With r²SCAN, we obtain for AuAlS2 (R-3m) a wavenumber of the most intense infrared band of 351 cm-1, an integrated intensity of the strongest infrared absorption band of 1215 km/mol, a sum of infrared (IR) band intensities of 1656 km/mol and a max. polar LO freq. of 504 cm-1. Calculations on BaLaCuSe3 (Pnma) with r²SCAN+rVV10 and r²SCAN yield a wavenumber of the most intense infrared band of 143 cm-1, an integrated intensity of the strongest infrared absorption band of 286 km/mol, a sum of infrared (IR) band intensities of 1208 km/mol and a max. polar LO freq. of 216 cm-1. With r²SCAN, we obtain for TmAgSe2 (P2_12_12_1) a wavenumber of the most intense infrared band of 126 cm-1, an integrated intensity of the strongest infrared absorption band of 238 km/mol, a sum of infrared (IR) band intensities of 871 km/mol and a max. polar LO freq. of 208 cm-1. Calculations on Al2SeO6 (Pnnm) with r²SCAN yield a wavenumber of the most intense infrared band of 527 cm-1, an integrated intensity of the strongest infrared absorption band of 1412 km/mol, a sum of infrared (IR) band intensities of 6792 km/mol and a max. polar LO freq. of 879 cm-1. Calculations on BaSrMgP2 (Cmc2_1) with r²SCAN+rVV10 and r²SCAN yield a wavenumber of the most intense infrared band of 301 cm-1, an integrated intensity of the strongest infrared absorption band of 498 km/mol, a sum of infrared (IR) band intensities of 2605 km/mol and a max. polar LO freq. of 350 cm-1. With r²SCAN+rVV10 and r²SCAN, we obtain for BaAg2GeSe4 (I222) a wavenumber of the most intense infrared band of 273 cm-1, an integrated intensity of the strongest infrared absorption band of 214 km/mol, a sum of infrared (IR) band intensities of 1101 km/mol and a max. polar LO freq. of 289 cm-1. Calculations on LaMo2O7F (P2/c) with r²SCAN yield a wavenumber of the most intense infrared band of 527 cm-1, an integrated intensity of the strongest infrared absorption band of 3989 km/mol, a sum of infrared (IR) band intensities of 10822 km/mol and a max. polar LO freq. of 1001 cm-1. With r²SCAN, we obtain for GaTaO4 (Cmmm) a wavenumber of the most intense infrared band of 289 cm-1, an integrated intensity of the strongest infrared absorption band of 2349 km/mol, a sum of infrared (IR) band intensities of 7435 km/mol and a max. polar LO freq. of 802 cm-1.